{"compound": "EuMgBi2", "space_group": "Fmmm, No. 69", "method": "HSEsol", "total magnetic moment per atom [μB per atom]": 1.75}
{"compound": "Mg2MnSe3", "space_group": "Imm2, No. 44", "method": "PBEsol+SOC", "remark": "not the ground state", "total magnetic moment per atom [μB per atom]": 0.83}